Simulation summary

Sc₈CN₃ (space group R3̄m) / r2SCAN / interband ε2 (0.5 eV): 14 / interband ε2 (0.75 eV): 14 / interband ε2 (1 eV): 14 / interband ε2 (1.25 eV): 19 / interband ε2 (1.5 eV): 15 / interband ε2 (2 eV): 7.9
BaNiGa (space group P2₁/c) / r2SCAN / interband ε2 (3 eV): 8.7 / interband ε2 (5 eV): 4.5
SrCu₂Ge₂ (space group I4/mmm) / r2SCAN / interband ε2 (3 eV): 14 / interband ε2 (5 eV): 8.3
Nb₄BSe₅ (space group C2/m) / r2SCAN / interband ε2 (3 eV): 11 / interband ε2 (5 eV): 11
Zr₃Al₄C₆ (space group R3̄m) / r2SCAN / interband ε2 (0.5 eV): 12 / interband ε2 (0.75 eV): 7.9 / interband ε2 (1 eV): 12 / interband ε2 (1.25 eV): 15 / interband ε2 (1.5 eV): 16 / interband ε2 (2 eV): 6.3
La₂AgSn₈ (space group P4/mmm) / r2SCAN / interband ε2 (3 eV): 12 / interband ε2 (5 eV): 5.9
La₂PdPtZn₄ (space group Amm2) / r2SCAN / interband ε2 (3 eV): 11 / interband ε2 (5 eV): 6.3
Rh₂Zn₂Ga (space group P4/mbm) / r2SCAN / interband ε2 (0.5 eV): 12 / interband ε2 (0.75 eV): 10 / interband ε2 (1 eV): 9.2 / interband ε2 (1.25 eV): 10 / interband ε2 (1.5 eV): 18 / interband ε2 (2 eV): 14
Zr₃NiRhIrAl₃ (space group P6̄) / r2SCAN / interband ε2 (3 eV): 15 / interband ε2 (5 eV): 10
BaAu₂Sb₂ (space group P4/nmm) / r²SCAN+rVV10 / interband ε2 (0.5 eV): 38 / interband ε2 (0.75 eV): 24 / interband ε2 (1 eV): 22 / interband ε2 (1.25 eV): 14 / interband ε2 (1.5 eV): 14 / interband ε2 (2 eV): 16
LuCo3B2 (space group P6/mmm) / r2SCAN / interband ε2 (3 eV): 13 / interband ε2 (5 eV): 7.7
Zr₂NbZn₆ (space group P6/mmm) / r2SCAN / interband ε2 (3 eV): 11 / interband ε2 (5 eV): 12
Sr₂Pd₃SnAs₄ (space group P4̄m2) / r2SCAN / interband ε2 (0.5 eV): 69 / interband ε2 (0.75 eV): 46 / interband ε2 (1 eV): 25 / interband ε2 (1.25 eV): 18 / interband ε2 (1.5 eV): 14 / interband ε2 (2 eV): 12
Sc₂Cu₃Ga (space group R3̄m) / r2SCAN / interband ε2 (0.5 eV): 102 / interband ε2 (0.75 eV): 54 / interband ε2 (1 eV): 30 / interband ε2 (1.25 eV): 24 / interband ε2 (1.5 eV): 18 / interband ε2 (2 eV): 12
Sr2PtAl (space group Amm2) / r2SCAN / interband ε2 (3 eV): 5.5 / interband ε2 (5 eV): 4.4
Cu₁₄InGa (space group P4/mmm) / r2SCAN / interband ε2 (3 eV): 8.8 / interband ε2 (5 eV): 6.6